First-principles data

1. tetragonal Fe-Co-Al compound Fe₃Co₄Al (P4/mmm): r2SCAN largest atomic moment 3.07 μB, magnetisation 1.90 T, size of the spin polarisation at Fermi level 75 %, lead of parallel spins over the best other order 250 meV per magnetic atom
2. triclinic KClO₄·H₂O (P1), start: r²SCAN: GW (G0W0@r2SCAN) calculated band gap 9.73 eV
3. rhombohedral Ac₄H₂P₂STe (R3m): optB86b-vdW formation energy -1.50 eV per atom
4. monoclinic strontium nickel oxide (SrNi₃O₆) (Cm): r2SCAN+rVV10 density 5.01 g/cm³, cohesive energy 4.92 eV/atom
5. monoclinic Rh-In compound Rh₃In₁₁ (Pm): r2SCAN net magnetic moment 0.00 μB per atom
6. triclinic AlLiN₄Si₂ (P1): PBE density 3.06 g/cm³, cohesive energy 5.55 eV/atom
7. rhombohedral manganese molybdenum bromide (MnMoBr₆) (R3): r2SCAN+U+rVV10 largest atomic moment 4.31 μB, magnetisation 0.37 T, size of the spin polarisation at Fermi level 100 %, lead of parallel spins over the best other order 4 meV per magnetic atom
8. rhombohedral calcium lanthanum iron oxide (CaLaFe₂O₆) (R3̄): r2SCAN+U (remark: the magnetic order is undecided) net magnetic moment 0.40 μB per atom
9. monoclinic O₁₃Sb₆ (C2): r2SCAN formation energy -1.43 eV per atom [measured: O13Sb6 (Fd-3m): formation enthalpy -2805.8 kJ/mol (298 K)]
10. rhombohedral nickel hafnium chloride (NiHfCl₆) (R3̄): r2SCAN+U bulk modulus 31 GPa
11. orthorhombic CdLi₂O₄Si (Pmn2₁): TASK calculated excess of the least direct gap over the band gap in TASK 0.26 eV
12. ScNiAl5Si3 (R3m): r2SCAN density 2.93 g/cm³, energy above competing phases 85 meV/atom, cohesive energy 4.33 eV/atom, states at Fermi level 0.26 per eV per atom